1. In₆Ga₂P₆AsSb (space group No. 8): PBE+D3 (remark: doubtful: it includes the strain energy of another functional's geometry) energy of mixing from In8P6AsSb and Ga8P6AsSb in the Cm structure 3.294 meV/atom